Formula  Symmetry  Case  Functional  Remark  Result  experiment
HfGeSi4N8  Pm  -  GFN1-xTB (tight binding)  -  bulk modulus 155 GPa  -
chalcopyrite AgGaS2  I-42d  -  LDA  -  lattice constant a 5.590 Å; lattice constant c 10.50 Å; density 4.893 g/cm³; mean distance to the nearest neighbour 2.331 Å; shortest distance between two atoms 2.287 Å  a = 5.755 Å, density = 4.72 g/cm³ (chalcopyrite, X-ray)
Li₂HOI(001)  Pnma  film 13.0 angstroms in thickness  PW91  doubtful: it includes the strain energy of another functional's geometry  surface energy 0.2 J/m2  -
Hf₂ZrTiS₈  C2/m  isolated sheet, 1L  LDA  -  ionization energy 6.3 eV  -
Sn₃SiGe₃C  P3m1  -  PBEsol  -  volume 24 Å³/atom  -
SnGeO₄(100)  Cmmm  film 12.9 angstroms in thickness  SCAN  -  ionization energy 8.3 eV  -
cubic strontium disilicide  -  point defect Ge_{Si}, site fraction 1/16  PBEsol  -  substitution energy -0.1 eV  -
ZrHf₅C₆  C2/m  -  SCAN  -  density of states within about 0.4 eV of the Fermi level 0.131 states/eV per atom  -
Ca3NbO4  Pm-3m  Lu substituting for Ca, 1 in 12  PBE  -  density of states within about 0.4 eV of the Fermi level 0.398 states/eV per atom  -
GaAl  Pm  -  r2SCAN  doubtful  density of states within about 0.4 eV of the Fermi level 0.314 states/eV per atom  -
AgCuGa₂Se₄  I4̄  -  PBEsol  -  lattice constant a 5.727 Å; lattice constant c 11.17 Å  -
Ge₃C(112̄0)  P3m1  film 7.1 angstroms in thickness  PBE  -  electron affinity 4.3 eV  -
La₂PdCuSb₄  P4̄m2  neutral point defect La_{Pd}, simulation box of 32 atoms  PBEsol  -  mean outward shift of the defect site's first shell of neighbours 0.280 Å; largest shift of a host atom 0.705 Å  -
diindium pentatelluride  Cmc2₁  isolated sheet, thickness of 2 layers  PET-MAD-S 1.6+D3(BJ) (machine-learned potential)  -  cleavage energy 0.3 J/m2  -
GaS  R-3m  neutral S interstitial, under +2.4% of biaxial strain in the (0001) plane, 52-atom cell, S-rich  PBEsol+D3  doubtful: it includes the strain energy of another functional's geometry  defect formation energy 1.1 eV  -
lautite (CuAsS)  -  (010) face, film 3.8 angstroms in thickness  LDA  doubtful: it includes the strain energy of another functional's geometry  surface energy 0.6 J/m2  -